Simulation summary

Calculations on Ca2La4Co3Ni (Cm) with vdW-DF-cx (remark: doubtful: it includes the strain energy of another functional's geometry) yield an energy of mixing from CaLa2Ni2 and CaLa2Co2 in the Cmmm structure of -3.612 meV/atom.